Calculated properties

compound  symmetry  method  remark  result
body-centered cubic niobium metal  -  r2SCAN with spin–orbit coupling + Boltzmann transport  the phonons aren't converged; the mean free path is too short for Boltzmann transport to be reliable  electron mean free path λ at 295 K, from the ρλ product and the phonon-limited resistivity 2.03 nm; current-weighted electron MFP at 295 K 2.38 nm
CaCu5-type LaCu₅  -  r2SCAN + Boltzmann transport  this method missed its lab check; the phonons aren't converged  electron mean free path λ along a at 295 K, from the ρλ product and the phonon-limited resistivity 4.13 nm; EMFP at 295 K, ∥ c (ρλ product / phonon-limited resistivity) 4.43 nm; a-axis electron mean free path at 295 K (current-weighted average) 5.02 nm; c-axis electron mean free path at 295 K (current-weighted average) 4.95 nm
AlB2  P6/mmm  r2SCAN + Boltzmann transport  this method missed its lab check  electron mean free path λ along a at 295 K, from the ρλ product and the phonon-limited resistivity 27.4 nm; EMFP at 295 K, ∥ c (ρλ product / phonon-limited resistivity) 19.6 nm; a-axis electron mean free path at 295 K (current-weighted average) 29.9 nm; c-axis electron mean free path at 295 K (current-weighted average) 24.6 nm
Ta₃Be₂  P4/mbm  r2SCAN + Boltzmann transport  this method missed its lab check; the phonons aren't converged; the mean free path is too short for Boltzmann transport to be reliable  electron mean free path λ along a at 295 K, from the ρλ product and the phonon-limited resistivity 3.07 nm; EMFP at 295 K, ∥ c (ρλ product / phonon-limited resistivity) 3.19 nm; a-axis electron mean free path at 295 K (current-weighted average) 3.39 nm; c-axis electron mean free path at 295 K (current-weighted average) 3.60 nm